{"formula": "ordered ZnTe₀.₅Se₀.₅", "sg": "P4̄m2", "xc": "PBE", "excess enthalpy over a mechanical mixture of F4̄3m ZnTe and F4̄3m ZnSe [meV per atom]": 21.65}